First-principles data

## monoclinic HfZrVTe₆ (No. 8)
r²SCAN+D3(BJ) results
magnetic moment: 0.19 μB per atom

## monoclinic CoNiInSb (No. 4), (100) surface, 4.9 Å film
DFT-HSE06 results
magnetic moment: 0.51 μB per atom

## cubic Pu₃Ga, (111) surface, 7.7 Å film
DFT-PBEsol results
remark: not the ground state
magnetic moment: 4.22 μB per atom

## orthorhombic CoNiGe (No. 26), (110) surface, 10.0 Å film
DFT-PBEsol results
magnetic moment: 0.19 μB per atom

## orthorhombic AgCoF₄ (No. 65), (010) surface, 7.2 Å film
DFT-HSE06 results
remark: not the ground state
magnetic moment: 0.67 μB per atom

## trigonal BaSr₂Fe₂SnO₉ (No. 164)
DFT-PBEsol results
magnetic moment: 0.51 μB per atom

## tetragonal Cu₂CoBr₄ (No. 121), (101) surface, 9.9 Å film
DFT-r2SCAN results
magnetic moment: 0.43 μB per atom

## orthorhombic NiMoO₄ (No. 63), (110) surface, 4.7 Å film
DFT-r2SCAN results
magnetic moment: 0.33 μB per atom

## tetragonal CsCuF₃ (No. 127), (100) surface, 12.9 Å film
r²SCAN+rVV10 results
magnetic moment: 0.20 μB per atom

## monoclinic Ni₂PtF₈ (No. 12)
HISS results
remark: not the ground state
magnetic moment: 0.36 μB per atom

## GdF3 (Pnma), (010) surface, 10.4 Å film
DFT-HSE06 results
magnetic moment: 1.75 μB per atom

## tetragonal Ta₂MnCuPt₁₂ (No. 139)
DFT-PBEsol results
magnetic moment: 0.28 μB per atom